We ran DFT (LDA) on Re replacing Si in cubic perovskite strontium metasilicate (1/8 substitution) and found that its net spin moment of the cell is 3 μB and its largest spin moment on one atom is 1.242 μB.

When silicon mononitride in Pnnm is calculated with DFT-PBEsol, the onset of strong absorption (10 per μm) is 3.054 eV, the reflectance at 589 nm is 18.97 %, the refractive index at 589 nm is 2.543, the extinction coefficient at 589 nm is 0.011, the refractive index at 193 nm is 2.328 and the extinction coefficient at 193 nm is 0.747. In the lab, SiN (phase not stated) shows a refractive index of 2.2 (at 1550 nm, LPCVD film, nominal composition).

When F replacing O (next to 3 Ga and 1 Ni) in inverse spinel nickel gallate in Imma (1/16 substitution) is calculated with DFT-PBEsol (remark: not the ground state; doubtful: the moment doesn't fit the electron count, so bands are partly filled on this k-mesh), the net spin moment of the cell is 7.292 μB and the largest spin moment on one atom is 1.488 μB.

When a substitutional Mg dopant in bcc iron (1/32 substitution) is calculated with DFT-PBEsol, the substitution energy is 1.1 eV.

We ran DFT-HSE06 on Hf6RuGa2 in P-62m and found that its density of states within about 0.4 eV of the Fermi level is 0.731 states/eV per atom.

When the (10-10) surface of Ti6PtTe2 in P-62m (6.2 Å slab) is calculated with HISS (remark: doubtful: it includes the strain energy of another functional's geometry), the surface energy is 1.4 J/m².

We ran r2SCAN+SOC on Ta replacing Hf (next to 5 Hf, 4 Rh and 4 Zr) in Hf3ZrRh2 in P4mm (1/12 substitution) (remark: doubtful: it includes the strain energy of another functional's geometry) and found that its substitution energy is 0.4 eV.

We ran DFT-r2SCAN on the (1 1 0) surface of Ti3CrRu4 in P4/mmm (4.3 Å slab) (remark: doubtful) and found that its work function is 4.4 eV.

We ran DFT-r2SCAN on the (1 0 0) surface of K2AgVSe4 in Fddd (4.4 Å slab) and found that its magnetic moment is 0.2 μB per atom.

When AgAuCd4Ga2O8 in C2 is calculated with DFT-PBEsol, the formation energy is -1.0 eV per atom.

When a two-dimensional structure of SnGeSe4 is calculated with DFT-HSE06, the ionization energy is 6.4 eV.

When the (10-10) surface of Ru5Rh in R32 (5.4 Å slab) is calculated with r2SCAN+D3(BJ), the work function is 4.5 eV.

We ran DFT-PBEsol on the (1 0 0) surface of IrCu3 in P4/nmm (6.7 Å slab) and found that its work function is 4.7 eV.

When Y6PAs5 in C2/m is calculated with r2SCAN+D3(BJ)-ATM, the density of states within about 0.4 eV of the Fermi level is 0.079 states/eV per atom.

When Hf3PtS4Te4 in P2/m is calculated with r2SCAN+D3(BJ), the mean spacing of the layers is 6.643 Å.

We ran DFT-HSE06 on the (11-20) surface of BeZn3S2Se2 in R3m (3.8 Å film) and found that its electron affinity is 2.8 eV.

We ran PET-OMat-S (machine-learned potential) on a neutral Al vacancy defect (site 2 of 5) in Pt3NiCuAl7 in Amm2 (24-atom simulation cell, with respect to the elemental phases) and found that its formation energy is 2.1 eV.

We ran HSE12s on Mn3ZnC in Pm-3m and found that its density of states within about 0.4 eV of the Fermi level is 0.301 states/eV per atom, its spin polarisation near the Fermi level is -44.06 % and its largest spin moment on one atom is 3.970 μB. Experimentally, it has an ordered moment of 1.6 μB (cubic, for Mn, ferromagnetic cubic phase, between 233 K and 380 K).

When Se replacing O (next to 2 Ca and 3 Ti) in CaTi2O4 in Cmcm (1/24 substitution) is calculated with DFT-PBEsol, the substitution energy is 6.0 eV.

We ran DFT-PBEsol on a neutral Zn vacancy in Mg6ZnAl in P-6m2 (48-atom cell) and found that its density of states within about 0.4 eV of the Fermi level is 0.380 states/eV per atom.

When Ga7Al3 in C2/m is calculated with DFT-r2SCAN, the shortest distance between two atoms is 2.795 Å.

When a two-dimensional structure of PbCdI4 in C2/m (layer number N = 1) is calculated with rVV10 (remark: doubtful), the electron effective mass is 0.72 electron masses.

We ran DFT-HSE06 on the (1 1 0) surface of CsVSe3 in C222_1 (12.9 Å slab) and found that its work function is 4.0 eV.

We ran DFT-PBEsol on Y2PtAg in P4/mmm and found that its lowest optical phonon at the zone centre (negative if imaginary) is 72.65 cm⁻¹.